crystal; system; theory; remark; trap energy E_T − E_V for the +1/0 transition, with E_V of 4H-SiC [eV]
O vacancy with added S near the interface of SiO2 on the polar faces of 4H-SiC; 0.9 Å deep in amorphous SiO2 measured from interface 1, SiO2 on the (0001) Si face of 4H-SiC; HSE; "one site in one model; one charge is only metastable; this method missed its lab check"; -0.30